{"formula": "CuIn4AlO8", "sg": "F-43m", "case": "neutral Cu-on-In antisite, 28-atom cell", "xc": "r²SCAN+D3(BJ)-ATM", "density of states within about 0.4 eV of the Fermi level [states/eV per atom]": 0.188, "spin polarisation near the Fermi level [%]": -87.65, "net spin moment of the cell [μB]": 2.016, "largest spin moment on one atom [μB]": 0.534}